{"formula": "amorphous SiO2 with 4.1 OH per nm²", "case": "reaction O-H* + Mo(MeCp)(CO)2(NO) → O-Mo(CO)2(NO)* + MeCpH (Mo(MeCp)(CO)2(NO) = dicarbonyl(methylcyclopentadienyl)(nitrosyl)molybdenum) at a full inhibitor layer of acetic acid (bound by AcOH + OH* → C2H3O2* + H2O; 3.4 per nm²), 1.45 nm² cell", "xc": "r2SCAN+rVV10", "remark": "one patch of a glass that a learned potential made; the slab has a lower form", "Bader charge of the reacting O atom at the transition state [e]": -1.47, "Bader charge of the reacting H atom at the transition state [e]": 0.46, "Bader charge of the reacting Mo atom at the transition state [e]": 1.71, "Bader charge of the reacting C atom at the transition state [e]": -0.22}
{"formula": "OH-terminated a-MoO3 (4.1 OH/nm²) as a model for molybdenum native oxide", "case": "reaction C4H12NOSi* + H2 → C4H13NOSi + H* at a full inhibitor layer of bis(dimethylamino)dimethylsilane (bound by SiMe2(NMe2)2 + H* → SiC4H12N* + C2H7N; 2.0 per nm²), 1.46 nm² cell", "xc": "r2SCAN+rVV10", "remark": "one patch of a glass that a learned potential made", "Bader charge of the reacting O atom at the transition state [e]": -1.34, "Bader charge of the reacting Mo atom at the transition state [e]": 2.73}
{"formula": "amorphous Al2O3 with adsorbed O-Ru(EtCp)* (OH density 7.2 per nm²) from the reaction of Ru(EtCp)(dmpd) with O-H* that releases dimethylpentadiene (Hdmpd)", "case": "reaction Ru(EtCp)* + H2 → RuH(EtCp)* + H* (with that H on an atom that held the fragment), 1.11 nm² cell", "xc": "r2SCAN+rVV10", "remark": "one patch of a glass that a learned potential made; the slab has a lower form", "Bader charge of the reacting O atom at the transition state [e]": -1.44, "Bader charge of the reacting Ru atom at the transition state [e]": 0.73}
{"formula": "monoclinic HfO2(-111) hydroxylated to 2.3 OH/nm² at terminal sites and 2.3 OH/nm² at bridging sites", "case": "reaction Ru(tmm)(CO)3 → RuC7H6O3* (in which the surface's O-H bond parts; Ru(tmm)(CO)3 = tricarbonyl(trimethylenemethane)ruthenium), 1.31 nm² cell", "xc": "r2SCAN+rVV10", "Bader charge of the reacting O atom at the transition state [e]": -1.23, "Bader charge of the reacting H atom at the transition state [e]": 0.65, "Bader charge of the reacting C atom at the transition state [e]": 1.06}
{"formula": "amorphous WO3 with 4.1 OH per nm² (a model of tungsten's native oxide), carrying the product of O-H* + Ru(dmpd)2 → O-Ru(dmpd)* + Hdmpd", "case": "reaction Ru(dmpd)* + H2 → RuH(dmpd)* + H* (with that H on an atom that held the fragment), 1.46 nm² cell", "xc": "r2SCAN+rVV10", "remark": "an unconfirmed saddle; one patch of a glass that a learned potential made; the precursor's own reaction is doubtful", "Bader charge of the reacting O atom at the transition state [e]": -1.13, "Bader charge of the reacting Ru atom at the transition state [e]": 0.86}
{"formula": "non-crystalline RuO2 skin on Ru(0001) carrying 3.8 OH groups per nm² (native oxide of ruthenium, modelled)", "case": "reaction [C4H11O3P]* + Ru(tmm)(CO)3 → [C4H11O3P]Ru(tmm)(CO)2* + CO (Ru(tmm)(CO)3 = tricarbonyl(trimethylenemethane)ruthenium) at a full inhibitor layer of butylphosphonic acid (bound by BuPO3H2 + OH* → PC4H10O3* + H2O; 3.8 per nm²), 1.57 nm² cell", "xc": "r2SCAN+rVV10", "remark": "one patch of a glass that a learned potential made", "Bader charge of the reacting O atom at the transition state [e]": -1.48, "Bader charge of the reacting Ru atom at the transition state [e]": 0.88, "Bader charge of the reacting C atom at the transition state [e]": 1.17}
{"formula": "w-CoO(0001) with a bridging OH density of 5.7 × 10¹⁴ cm⁻² (Co native oxide model)", "case": "reaction O-[C3H9Si]* + HfCl4 → O-HfCl3* + [C3H9Si]Cl at a full inhibitor layer of (dimethylamino)trimethylsilane (bound by SiMe3(NMe2) + H* → SiC3H9* + C2H7N; 2.8 per nm²), 1.40 nm² cell", "xc": "r2SCAN+rVV10", "Bader charge of the reacting O atom at the transition state [e]": -1.28, "Bader charge of the reacting Si atom at the transition state [e]": 3.00, "Bader charge of the reacting Hf atom at the transition state [e]": 2.47, "Bader charge of the reacting Cl atom at the transition state [e]": -0.68}
{"formula": "Mo(C6H6)* on a-TiO2 (4.1 OH/nm², formed via Mo(C6H6)2 → Mo(C6H6)* + C6H6)", "case": "reaction Mo(C6H6)* + H2 → MoH(C6H6)* + H* (with that H on an atom that held the fragment), 1.46 nm² cell", "xc": "r2SCAN+rVV10", "remark": "one patch of a glass that a learned potential made; the precursor's own reaction is doubtful; the reference surface relaxed to a lower form", "Bader charge of the reacting O atom at the transition state [e]": -1.26, "Bader charge of the reacting Mo atom at the transition state [e]": 1.12}
{"formula": "pristine (100) surface of TiN", "case": "reaction [C8H17O3P]H* + MoCl5 → [C8H17O3P]MoCl4* + HCl at a full inhibitor layer of octylphosphonic acid (bound by OctPO3H2 → PC8H18O3* + ½ H2; 5.0 per nm²), 1.78 nm² cell", "xc": "r2SCAN+rVV10", "Bader charge of the reacting O atom at the transition state [e]": -1.48, "Bader charge of the reacting H atom at the transition state [e]": 0.56, "Bader charge of the reacting Mo atom at the transition state [e]": 1.68, "Bader charge of the reacting Cl atom at the transition state [e]": -0.64}
{"formula": "hydroxylated rutile SnO2(110), with 4.7 terminal OH and 4.7 bridging OH per nm²", "case": "reaction O-H* + Ru(tmm)(CO)3 → O-Ru(CO)3(tmm·H)* (Ru(tmm)(CO)3 = tricarbonyl(trimethylenemethane)ruthenium), 1.29 nm² cell", "xc": "r2SCAN+rVV10", "remark": "other bonds change too; sensitive to the slab's thickness", "Bader charge of the reacting O atom at the transition state [e]": -1.24, "Bader charge of the reacting H atom at the transition state [e]": 0.25, "Bader charge of the reacting Ru atom at the transition state [e]": 0.96, "Bader charge of the reacting C atom at the transition state [e]": -0.21}
{"formula": "Cu2O(100) with 5.6 bridging OH per nm² (a model of copper's native oxide), carrying the product of O-H* + Ru(EtCp)(dmpd) → O-Ru(EtCp)* + Hdmpd", "case": "reaction Ru(EtCp)* + H2 → RuH(EtCp)* + H* (with that H on an atom that held the fragment), 1.43 nm² cell", "xc": "r2SCAN+rVV10", "remark": "the precursor's own reaction is doubtful", "Bader charge of the reacting O atom at the transition state [e]": -1.06, "Bader charge of the reacting Ru atom at the transition state [e]": 0.72}